Calculated properties

Task: estimate the RPBE on r2SCAN geometries result for Pt diffusing by the vacancy mechanism in hexagonal hafnium diboride (space group P6/mmm, hexagonal) (substitutional on the Hf site, paired with V_Hf) (remark: the same calculation in r2SCAN missed its lab check; may not be converged with the cell's size; an upper bound).
Answer: activation energy of diffusion at a fixed vacancy concentration 4.19 eV

Q: What does r2SCAN give for Zn diffusing by the vacancy mechanism in trigonal niobium subnitride (space group P-31m, trigonal) (substitutional on the Nb site, paired with V_Nb) (remark: this method missed its lab check)?
A: The activation energy of diffusion at a fixed vacancy concentration is 2.93 eV.

Q: What does PBEsol on r2SCAN geometries give for Cr diffusing by the vacancy mechanism in cubic ruthenium monosilicide (space group Pm-3m, cubic) (substitutional on the Ru site, paired with V_Ru) (remark: the same calculation in r2SCAN missed its lab check; may not be converged with the cell's size; an upper bound; sensitive to the numerical settings)?
A: The activation energy of diffusion at a fixed vacancy concentration is 3.77 eV.

Task: estimate the r2SCAN result for Ag diffusing by the vacancy mechanism in trigonal divanadium nitride (space group P-31m, trigonal) (on the V sublattice, in a pair with one V vacancy) (remark: this method missed its lab check).
Answer: activation energy of diffusion at a fixed vacancy concentration 2.30 eV

Task: estimate the r2SCAN result for Mg migration by the vacancy mechanism in Ru2Al3 (space group I4/mmm) (on Ru's site, paired with a vacancy of Ru) (remark: this method missed its lab check; an upper bound).
Answer: activation energy of diffusion at a fixed vacancy concentration 2.85 eV

Task: estimate the RPBE on r2SCAN geometries result for In diffusing by the vacancy mechanism in cubic rhodium aluminide (space group Pm-3m, cubic) (substitutional on the Rh site, paired with V_Rh) (remark: the same calculation in r2SCAN missed its lab check; may not be converged with the cell's size; an upper bound).
Answer: activation energy of diffusion at a fixed vacancy concentration 2.81 eV

Task: estimate the optB86b-vdW on r2SCAN geometries result for vanadium diffusing by the vacancy mechanism in hexagonal molybdenum monophosphide (space group P-6m2, hexagonal) (substitutional on the Mo site, paired with V_Mo) (remark: the same calculation in r2SCAN missed its lab check).
Answer: activation energy of diffusion at a fixed vacancy concentration 3.95 eV

Q: What does PBEsol on r2SCAN geometries give for Ni migration by the vacancy mechanism in RuTi (space group Pm-3m) (on Ru's site, paired with a vacancy of Ru) (remark: the same calculation in r2SCAN missed its lab check; an upper bound)?
A: The activation energy of diffusion at a fixed vacancy concentration is 3.88 eV.

Q: What does RPBE on r2SCAN geometries give for Re migration by the vacancy mechanism in Ni3Si (space group Pm-3m) (on Ni's site, paired with a vacancy of Ni) (remark: the same calculation in r2SCAN missed its lab check)?
A: The activation energy of diffusion at a fixed vacancy concentration is 0.88 eV.

Q: What does r2SCAN give for Cd diffusing by the vacancy mechanism in hexagonal tungsten monocarbide (space group P-6m2, hexagonal) (substitutional on the W site, paired with V_W) (remark: this method missed its lab check)?
A: The activation energy of diffusion at a fixed vacancy concentration is 3.30 eV.

Q: What does r2SCAN give for Be migration by the vacancy mechanism in ScAl (space group Pm-3m) (on Al's site, paired with a vacancy of Al) (remark: this method missed its lab check; the whole cell distorts, so it may depend on the cell's size; an upper bound)?
A: The activation energy of diffusion at a fixed vacancy concentration is 2.82 eV.

Task: estimate the optB86b-vdW on r2SCAN geometries result for Cr diffusing by the vacancy mechanism in hexagonal tantalum(III) nitride (space group P-62m, hexagonal) (substitutional on the Ta site, paired with V_Ta) (remark: the same calculation in r2SCAN missed its lab check; may not be converged with the cell's size).
Answer: activation energy of diffusion at a fixed vacancy concentration 4.28 eV